Simulation summary

Within DFT (PBEsol), PbSnBa4O8 in Cmmm (remark: doubtful: it includes the strain energy of another functional's geometry) is found to have an energy of mixing from Ba2PbO4 and Ba2SnO4 in the I4/mmm structure of 0.640 meV/atom.